Computed values

rev-vdW-DF2 gives the decomposition of surface-bound MoO2Cl2 to surface-bound MoOCl2 and O on Mo(110) with 14.3 coadsorbed Zn atoms per nm² (1.12 nm² cell) a Mo-O distance in the transition state (breaking bond) of 3.06 Å, a magnitude of the transition state's imaginary frequency (rigid slab) of 20 cm-1, a net Bader charge on the adsorbate in the transition state of -1.54 e and a zero-point correction to the forward barrier of -0.02 eV.